Pt₆Rh₂Ta [P4₂/mnm] | r²SCAN | optical absorption per unit volume of a small spherical particle in water between 400 and 700 nm 9.7 μm²/μm³ | optical absorption per unit volume of a small spherical particle in water between 700 and 1350 nm 3.2 μm²/μm³
C₁₁H₇NO₂ [P1̄] | r2SCAN+rVV10 | N-site Vzz -8.10 ×10²¹ V/m² | electric field gradient asymmetry η at the nitrogen nucleus 0.19 | magnitude of CQ(N) 4.01 MHz | highest N NQR frequency 3.19 MHz
Au₂Cu₂Zn₇ [C2/m] | r²SCAN | mean Bader basin volume V_Bader of Cu 12.7 Å^3 | mean Bader basin volume V_Bader of Au 20.2 Å^3 | mean Bader basin volume V_Bader of Zn 13.3 Å^3
MgGaAlS4 [I-4] | r²SCAN | conduction-band effective mass 0.36 m_e
Bi₄S₇Sn [Cm] | r2SCAN+rVV10 | B/G 1.87 | speed of sound (longitudinal) 3.43 km s⁻¹ | shear wave velocity 1.91 km s⁻¹ | Debye sound velocity vD 2.13 km s⁻¹ | θD 216 K | κ_min 0.47 W/(m·K)
TiMoGe4 [Cmmm] | r²SCAN | Ti 3d projected DOS at the Fermi level (states/eV per Ti atom) 0.94 | Mo 4d projected DOS at the Fermi level (states/eV per Mo atom) 0.58 | Ge 4s projected DOS at the Fermi level (states/eV per Ge atom) 0.028 | Ge 4p projected DOS at the Fermi level (states/eV per Ge atom) 0.14
Au₄Ca₂Mg₃ [P2₁/c] | r²SCAN | plasma energy ħω_p 4.05 eV | Fermi-surface rms average of vF 5.93 ×10⁵ m/s | ρ0 × λ 18.9 ×10⁻¹⁶ Ω m² | smallest principal plasma frequency 3.64 eV | largest principal plasma frequency 4.28 eV | electrical resistivity times electron mean free path (ρ·λ) for transport along the best axis 16.7 ×10⁻¹⁶ Ω m²
F₁₄Mg₃Sr₄ [P6̄2m] | r²SCAN | mean Bader effective charge QB of Sr 1.73 e | mean Bader effective charge QB of Mg 1.79 e | mean Bader effective charge QB of F -0.88 e
ordered Hf₀.₅Zr₀.₅Al [P4/mmm] | r²SCAN | unscreened plasma energy of the conduction electrons 5.34 eV | lowest of the three principal unscreened plasma energies 4.49 eV | lowest plasmon energy ħω_pl 16.63 eV | solar absorptance at zero transmittance 43 % | daylight transmission at 10 nm thickness 28 % | width of the hyperbolic region 0.00 eV
GdO₈V₂Y [I4̄m2] | r²SCAN | mean Bader basin volume V_Bader of Gd 13.8 Å^3 | mean Bader basin volume V_Bader of Y 12.1 Å^3 | mean Bader basin volume V_Bader of V 7.4 Å^3 | mean Bader basin volume V_Bader of O 15.2 Å^3
CaMn6AlGe5 [Cm] | r²SCAN | average volume per atom 15.8 Å³ per atom
GaHf₂N [R3̄m] | r²SCAN | magnitude of CQ(Ga) 67.3 MHz | highest Ga NQR frequency 33.6 MHz | N-site Vzz -0.16 ×10²¹ V/m² | electric field gradient asymmetry η at the nitrogen nucleus 0.00 | magnitude of CQ(N) 0.080 MHz | highest N NQR frequency 0.060 MHz
Co₅Fe₆Mn [Cmmm] | r²SCAN | μ_0M_s 2.47 T | Fermi-level spin polarization -45 %
Al₉Au₂Ca₃ [Immm] | r²SCAN | CIE L* 82 | a* 0.00 | b* (CIELAB color) 0.00 | chroma in the CIE L*a*b* colour space 0.00
CaO₁₀Si₃Y₂ [P1̄] | r²SCAN | mean Bader basin volume V_Bader of Ca 12.2 Å^3 | mean Bader basin volume V_Bader of Y 12.5 Å^3 | mean Bader basin volume V_Bader of Si 2.8 Å^3 | mean Bader basin volume V_Bader of O 15.4 Å^3
CuGa₅Te₈ [C2] | r2SCAN+rVV10 | conduction-band effective mass 0.21 m_e